Computed values

1. Ba3Te2O7 (space group C2/c): r2SCAN cell volume per atom 18 Å^3/atom
2. Cr4C3N (space group P-6m2): PBEsol cell volume per atom 8 Å^3/atom